First-principles data

| Compound | System | Functional | Remark | Result |
|---|---|---|---|---|
| bare CoSi2(111), ending in a Si-Co-Si trilayer | C atom (bonded to H, 2 C and Pt; one of 3 alike) of intact adsorbed Pt(MeCp)Me3, coverage 0.91 per nm² | r²SCAN ΔSCF on r²SCAN+rVV10 geometries | its lab check passed, but had no case like this | core-level C 1s binding energy (from the Fermi level, calibrated to one measured line) 284.59 eV |
| one Ga atom on a free-standing pristine MoS2 monolayer with the trigonal prismatic 1H structure | - | HSE06+rVV10 on r²SCAN+rVV10 geometries | the same calculation in r2SCAN+rVV10 missed its lab check | binding energy (at its deepest site, against the free atom, positive if bound) 1.51 eV; energy relative to the free atom (at the transition state for passing through) 3.23 eV |